Calculated properties

GGA-PBE predicts that Al4PAs2Sb in Cmmm (remark: doubtful: it includes the strain energy of another functional's geometry) has a formation energy per atom of -0.2 eV atom⁻¹.
GGA-PBEsol predicts that HfSiO4 in I41/amd (remark: doubtful: it includes the strain energy of another functional's geometry) has a formation energy per atom of -3.3 eV atom⁻¹. Measurements on HfSiO4 (I41/amd) find a formation enthalpy of -2050.6 kJ/mol (hafnon (zircon structure), 298 K, drop solution calorimetry).
PET-OMat-S (machine-learned potential) predicts that Ca2Pb3Sn2Sb in P-4m2 has a formation energy per atom of -0.3 eV atom⁻¹.
SevenNet-0 (machine-learned potential) gives Li2TaNbO6 in C2/m a formation energy per atom of -2.6 eV atom⁻¹.